{"formula": "titanium tungsten nitride (TiWN)", "sg": "Cmmm", "xc": "PBEsol", "remark": "doubtful: it includes the strain energy of another functional's geometry", "formation enthalpy [eV per atom]": -0.86}
{"formula": "Gd2TiO2S3", "sg": "Pbam", "xc": "PBE+U", "formation enthalpy [eV per atom]": -2.70}
{"formula": "HfVSiGe", "sg": "Pmm2", "xc": "PBE", "formation enthalpy [eV per atom]": -0.25}
{"formula": "B-type yttrium oxide", "expt.": "Y2O3 (cubic, Ia-3): formation enthalpy -455.4 kcal/mol, or -3.95 eV/atom (298 K)", "xc": "r2SCAN+rVV10", "remark": "doubtful: it includes the strain energy of another functional's geometry", "formation enthalpy [eV per atom]": -3.96}
{"formula": "Pd6Ge2Si", "sg": "P-6", "xc": "r2SCAN", "formation enthalpy [eV per atom]": -0.58}
{"formula": "cerium lanthanum tantalum selenide (CeLaTa2Se2)", "sg": "P4mm", "xc": "r2SCAN", "remark": "doubtful: it includes the strain energy of another functional's geometry", "formation enthalpy [eV per atom]": -0.71}
{"formula": "corundum-type gallium oxide", "expt.": "Ga2O3 (β, monoclinic, C2/m): formation enthalpy -1089.1 kJ/mol, or -2.2576 eV/atom", "xc": "RPBE", "remark": "doubtful: it includes the strain energy of another functional's geometry", "formation enthalpy [eV per atom]": -1.59}
{"formula": "SbO2", "sg": "Fm-3m", "expt.": "Sb2O4 (phase not stated): formation enthalpy -907.5 kJ/mol (298 K)", "xc": "r2SCAN", "remark": "doubtful", "formation enthalpy [eV per atom]": -1.07}
{"formula": "ScHO2", "sg": "P63/mmc", "expt.": "ScHO2 (orthorhombic): formation enthalpy -1093.3 kJ/mol (298 K)", "xc": "rev-vdW-DF2", "formation enthalpy [eV per atom]": -2.72}
{"formula": "zirconium titanium silicide (ZrTiSi2)", "sg": "Pmmn", "xc": "PET-OMat-S (machine-learned potential)", "formation enthalpy [eV per atom]": -0.56}
{"formula": "AlTaO4 (aluminum tantalate)", "sg": "I-4m2", "xc": "r2SCAN+rVV10", "remark": "doubtful: it includes the strain energy of another functional's geometry", "formation enthalpy [eV per atom]": -3.21}
{"formula": "CuVO2S", "sg": "P4/mmm", "xc": "PBE", "formation enthalpy [eV per atom]": -1.19}
{"formula": "Ti3Nb3Al2C4", "sg": "P3m1", "xc": "PBEsol", "remark": "doubtful: it includes the strain energy of another functional's geometry", "formation enthalpy [eV per atom]": -0.76}
{"formula": "copper tin oxide (CuSnO2)", "sg": "P4/nmm", "xc": "r2SCAN", "remark": "doubtful: it includes the strain energy of another functional's geometry", "formation enthalpy [eV per atom]": -0.99}
{"formula": "ScAlO3 (scandium aluminate)", "sg": "Cm", "xc": "PBE", "remark": "doubtful: it includes the strain energy of another functional's geometry", "formation enthalpy [eV per atom]": -3.14}
{"formula": "ScGe2SbTe5", "sg": "P3m1", "xc": "rSCAN", "remark": "doubtful: it includes the strain energy of another functional's geometry", "formation enthalpy [eV per atom]": -0.42}
{"formula": "Ru-Fe-Co compound RuFe2Co", "sg": "P4/mmm", "xc": "SCAN", "remark": "doubtful: it includes the strain energy of another functional's geometry", "formation enthalpy [eV per atom]": -0.07}
{"formula": "SnGe3Se2Te2", "sg": "Pm", "xc": "optB86b-vdW", "remark": "doubtful: it includes the strain energy of another functional's geometry", "formation enthalpy [eV per atom]": -0.22}
{"formula": "fluorite-type bismuth dioxide", "xc": "MACE-MPA-0 (machine-learned potential)", "formation enthalpy [eV per atom]": -1.08}
{"formula": "CaMgAsI", "sg": "Pmm2", "xc": "PBE", "formation enthalpy [eV per atom]": -0.92}
{"formula": "SnGeSeTe", "sg": "Pmm2", "xc": "r2SCAN", "remark": "doubtful: it includes the strain energy of another functional's geometry", "formation enthalpy [eV per atom]": -0.17}
{"formula": "lead vanadium germanide (PbV3Ge4)", "sg": "Amm2", "xc": "AM05", "remark": "doubtful: it includes the strain energy of another functional's geometry", "formation enthalpy [eV per atom]": 0.28}
{"formula": "Cd2SeTe", "sg": "P-4m2", "xc": "revPBE", "formation enthalpy [eV per atom]": -0.55}
{"formula": "Zr4Ge3Sn", "sg": "P3m1", "xc": "PET-MAD-S 1.6 (machine-learned potential)", "formation enthalpy [eV per atom]": -0.09}
{"formula": "hafnium molybdenum titanium nitride (Hf2MoTi2N5)", "sg": "Imm2", "xc": "PBE", "formation enthalpy [eV per atom]": -1.36}
{"formula": "TiO2 (titanium dioxide)", "sg": "P3221", "expt.": "TiO2 (phase not stated): formation enthalpy -944.7 kJ/mol, or -3.264 eV/atom (298 K)", "xc": "PBEsol", "formation enthalpy [eV per atom]": -3.01}
{"formula": "Ga2NP", "sg": "P3m1", "xc": "PBE", "formation enthalpy [eV per atom]": -0.20}
{"formula": "Ta-Ir-Co-Ni compound TaIrCoNi", "sg": "Pmmm", "xc": "PBEsol", "formation enthalpy [eV per atom]": -0.44}
{"formula": "ScCN", "sg": "C2/m", "xc": "PBEsol", "formation enthalpy [eV per atom]": -0.58}
{"formula": "Ta-Pt-Al compound Ta6PtAl", "sg": "P-4m2", "xc": "PET-OMat-S (machine-learned potential)", "formation enthalpy [eV per atom]": -0.30}
{"formula": "In2NAs", "sg": "Pmn21", "xc": "PBE", "formation enthalpy [eV per atom]": 0.10}
{"formula": "PbSi6C7", "sg": "R3m", "xc": "PBEsol", "remark": "doubtful: it includes the strain energy of another functional's geometry", "formation enthalpy [eV per atom]": 0.11}